Calculated properties

With PBE+D3(BJ), we obtain for a nanosheet of Ga4SSeTe2 (space group No. 8) (2 layers) (remark: doubtful) an ionization energy of 5.3 eV.
Calculations on a (001) film of CaMoO4 (about 8 Å thick, with S for the outermost O) with LDA yield an ionization energy of 6.7 eV.
With rSCAN, we obtain for CaF4Hg(100) surface (space group No. 65) (10.9 Å film) an ionization energy of 8.3 eV.
With PBE, we obtain for Ba2LaNbO6(010) surface (space group No. 12) (12.3 Å film) an ionization energy of 5.0 eV.